[AM05] HfO2 (space group P42/nmc), (100) surface, 8.9 Å film (remark: doubtful: it includes the strain energy of another functional's geometry): surface energy = 1.6 J/m²
[PET-OMAD-S (machine-learned potential)] trigonal CdZn3O4(11-20) slab (space group P3m1, no. 156), 5.0 Å slab: surface energy = 0.9 J/m²